With PET-OMat-S (machine-learned potential), we obtain for Cu4SiGeTe6 (space group Cm) a Voigt–Reuss–Hill shear modulus of 20.69 GPa, an isotropic Young's modulus in the Voigt–Reuss–Hill (VRH) scheme of 54.63 GPa, a VRH Poisson's ratio of 0.320, a longitudinal wave velocity of the polycrystalline aggregate of 3.696 km/s, a vt (polycrystal) of 1.900 km/s and a Debye temperature from elastic constants of 211.0 K.
Calculations on TiNb5N6 (space group P-62m) with PET-OMat-S (machine-learned potential) yield a Voigt–Reuss–Hill shear modulus of 162.4 GPa, an isotropic Young's modulus in the Voigt–Reuss–Hill (VRH) scheme of 414.6 GPa, a second-order elastic constant C11 of 525.7 GPa, a second-order elastic constant C12 of 209.3 GPa, a second-order elastic constant C13 of 179.3 GPa and a second-order elastic constant C33 of 592.7 GPa.
Calculations on HfZrTi8Mn2 (space group P-1) with PET-OMat-S (machine-learned potential) yield a Voigt–Reuss–Hill shear modulus of 53.29 GPa, an isotropic Young's modulus in the Voigt–Reuss–Hill (VRH) scheme of 138.9 GPa, a highest Γ-point phonon frequency of the simulation cell of 277.8 cm⁻¹, a mixing enthalpy with respect to C2/m ZrTi4Mn and C2/m HfTi4Mn of -0.091 meV atom⁻¹, a VRH Poisson's ratio of 0.303 and a longitudinal wave velocity of the polycrystalline aggregate of 5.477 km/s.
Calculations on CaPt3Cu2 (space group P6/mmm) with DFT-PBEsol yield a Voigt–Reuss–Hill shear modulus of 71.43 GPa, an isotropic Young's modulus in the Voigt–Reuss–Hill (VRH) scheme of 186.8 GPa, a second-order elastic constant C11 of 263.3 GPa, a second-order elastic constant C12 of 113.3 GPa, a second-order elastic constant C13 of 105.8 GPa and a second-order elastic constant C33 of 277.4 GPa.
Calculations on Zr4PtZn (space group Cmmm) with PET-OMAD-S (machine-learned potential) yield a Voigt–Reuss–Hill shear modulus of 35.96 GPa, an isotropic Young's modulus in the Voigt–Reuss–Hill (VRH) scheme of 97.90 GPa, a VRH Poisson's ratio of 0.361, a longitudinal wave velocity of the polycrystalline aggregate of 4.324 km/s, a vt (polycrystal) of 2.016 km/s and a Debye temperature from elastic constants of 250.8 K.
With PET-OMat-S+D3(BJ) (machine-learned potential), we obtain for Cd2Sn2NAs3 (space group C2) a Voigt–Reuss–Hill shear modulus of 24.26 GPa, an isotropic Young's modulus in the Voigt–Reuss–Hill (VRH) scheme of 64.27 GPa, a VRH Poisson's ratio of 0.325, a longitudinal wave velocity of the polycrystalline aggregate of 3.962 km/s, a vt (polycrystal) of 2.019 km/s and a Debye temperature from elastic constants of 232.1 K.
Calculations on TiGaAs (space group P4/nmm) with PET-OMat-S (machine-learned potential) yield a Voigt–Reuss–Hill shear modulus of 25.50 GPa, an isotropic Young's modulus in the Voigt–Reuss–Hill (VRH) scheme of 70.60 GPa, a second-order elastic constant C11 of 149.6 GPa, a second-order elastic constant C12 of 106.9 GPa, a second-order elastic constant C13 of 64.64 GPa and a second-order elastic constant C33 of 150.1 GPa.
With MACE-MPA-0 (machine-learned potential), we obtain for NbMoSi4C6 (space group P3m1) (remark: doubtful: the cell is unstable against strain in DFT) a Voigt–Reuss–Hill shear modulus of 99.73 GPa, an isotropic Young's modulus in the Voigt–Reuss–Hill (VRH) scheme of 252.2 GPa, a second-order elastic constant C11 of 326.8 GPa, a second-order elastic constant C12 of 103.1 GPa, a second-order elastic constant C13 of 105.1 GPa and a second-order elastic constant C33 of 326.2 GPa.
With SevenNet-0 (machine-learned potential), we obtain for Rb4H2O2BrCl (space group Pm) a Voigt–Reuss–Hill shear modulus of 6.80 GPa, an isotropic Young's modulus in the Voigt–Reuss–Hill (VRH) scheme of 17.67 GPa, a highest Γ-point phonon frequency of the simulation cell of 3720 cm⁻¹, a mixing enthalpy with respect to P21/m Rb2HOBr and P21/m Rb2HOCl of 1.631 meV atom⁻¹, a VRH Poisson's ratio of 0.298 and a longitudinal wave velocity of the polycrystalline aggregate of 2.787 km/s.
Calculations on manganese disilicide (MnSi2) (space group P4/mmm) with SevenNet-l3i5 (machine-learned potential) yield a Voigt–Reuss–Hill shear modulus of 32.81 GPa, an isotropic Young's modulus in the Voigt–Reuss–Hill (VRH) scheme of 93.66 GPa, a second-order elastic constant C11 of 234.6 GPa, a second-order elastic constant C12 of 221.5 GPa, a second-order elastic constant C13 of 178.3 GPa and a second-order elastic constant C33 of 306.3 GPa.
With DFT-PBEsol, we obtain for CaPdO3 (space group P6_322) a Voigt–Reuss–Hill shear modulus of 46.18 GPa, an isotropic Young's modulus in the Voigt–Reuss–Hill (VRH) scheme of 120.9 GPa, a second-order elastic constant C11 of 136.0 GPa, a second-order elastic constant C12 of 74.30 GPa and a second-order elastic constant C13 of 68.94 GPa.
With PET-MAD-S 1.6+D3(BJ) (machine-learned potential), we obtain for Be2Mg2Se3S (space group Cm) a Voigt–Reuss–Hill shear modulus of 31.38 GPa, an isotropic Young's modulus in the Voigt–Reuss–Hill (VRH) scheme of 81.01 GPa, a VRH Poisson's ratio of 0.291, a longitudinal wave velocity of the polycrystalline aggregate of 5.552 km/s, a vt (polycrystal) of 3.015 km/s and a Debye temperature from elastic constants of 367.9 K.
With SOGGA, we obtain for Ba2HgP2 (space group I4/mmm) a Voigt–Reuss–Hill shear modulus of 10.08 GPa, an isotropic Young's modulus in the Voigt–Reuss–Hill (VRH) scheme of 27.13 GPa, a second-order elastic constant C11 of 63.39 GPa, a second-order elastic constant C12 of 28.81 GPa, a second-order elastic constant C13 of 2.37 GPa and a second-order elastic constant C33 of 71.87 GPa.
With MACE-MPA-0 (machine-learned potential), we obtain for ZnY3C (space group Pm-3m) a Voigt–Reuss–Hill shear modulus of 44.13 GPa, an isotropic Young's modulus in the Voigt–Reuss–Hill (VRH) scheme of 108.8 GPa, a second-order elastic constant C11 of 129.7 GPa, a second-order elastic constant C12 of 36.62 GPa, a second-order elastic constant C44 of 42.59 GPa and a VRH Poisson's ratio of 0.232.
With PET-OMat-S+D3(BJ) (machine-learned potential), we obtain for Y2H2ClI3 (space group P3m1) a Voigt–Reuss–Hill shear modulus of 18.28 GPa, an isotropic Young's modulus in the Voigt–Reuss–Hill (VRH) scheme of 45.76 GPa, a second-order elastic constant C11 of 94.68 GPa, a second-order elastic constant C12 of 22.18 GPa, a second-order elastic constant C13 of 8.16 GPa and a second-order elastic constant C33 of 39.37 GPa.
With SevenNet-l3i5 (machine-learned potential), we obtain for Au4Sn3GeAs4 (space group P1) a Voigt–Reuss–Hill shear modulus of 12.51 GPa, an isotropic Young's modulus in the Voigt–Reuss–Hill (VRH) scheme of 34.25 GPa, a highest Γ-point phonon frequency of the simulation cell of 236.9 cm⁻¹, a mixing enthalpy with respect to C2 AuSnAs and C2 AuGeAs of 2.893 meV atom⁻¹, a VRH Poisson's ratio of 0.369 and a longitudinal wave velocity of the polycrystalline aggregate of 2.729 km/s.